Simulation summary

r2SCAN+rVV10 run on lanthanum and tantalum co-doped ZrO2, monoclinic P21/c polymorph, 6.25% and 6.25% of cation sites respectively, clamped to the polar phase's (001) plane at -2% biaxial strain, in its own lowest orientation, one quasi-random Zr28La2Ta2O64 cell (remark: not checked against measurements) finished: shortest edge of the pseudocubic cell = 4.995 Å, middle edge of the pseudocubic cell = 5.185 Å, longest edge of the pseudocubic cell = 5.371 Å
r²SCAN run on monoclinic (P21/c) HfO2 with Mg on 3.12% of the cation sites and compensating vacancies on 1.56% of the O sites, clamped to the polar phase's (111) plane at +2% biaxial strain, in its own lowest orientation, one quasi-random Hf31MgO63 cell (remark: not checked against measurements) finished: shortest edge of the pseudocubic cell = 4.953 Å, middle edge of the pseudocubic cell = 5.114 Å, longest edge of the pseudocubic cell = 5.307 Å
r2SCAN+rVV10 run on Mg-doped m-ZrO2 (P21/c), 6.25 cat% Mg, with 3.12% compensating O vacancies, clamped to the polar phase's (001) plane at 0% biaxial strain, in its own lowest orientation, one quasi-random Zr30Mg2O62 cell (remark: not checked against measurements) finished: shortest edge of the pseudocubic cell = 5.067 Å, middle edge of the pseudocubic cell = 5.239 Å, longest edge of the pseudocubic cell = 5.300 Å
r2SCAN+rVV10 run on Ti-doped m-HfO2 (P21/c), 6.25 cat% Ti, clamped to the polar phase's (001) plane at +1% biaxial strain, in its own lowest orientation, one quasi-random Hf30Ti2O64 cell (remark: not checked against measurements) finished: shortest edge of the pseudocubic cell = 5.048 Å, middle edge of the pseudocubic cell = 5.190 Å, longest edge of the pseudocubic cell = 5.274 Å